Calculated properties

La2CoFeO6 [R-3] | DFT (PBE) | largest atomic moment 3.42 μB | magnetisation 0.00 T | lead of parallel spins over the best other order -35 meV per magnetic atom
TiVO3 [R3c] | r²SCAN+rVV10 | volume 10.1 Å³/atom
NaScF4 [I41/amd] | DFT (r2SCAN) | density 3.50 g/cm³ | cohesive energy 5.25 eV/atom
V3PtC [Pm-3m] | DFT (r2SCAN) | volume 12.4 Å³/atom